First-principles data

1. Sr2AsH (space group P4/mmm, no. 123), -2% (001) biaxial strain: PBE E_strained − E_unstrained 7.342 meV atom⁻¹, mean biaxial stress (tension positive) -2.238 GPa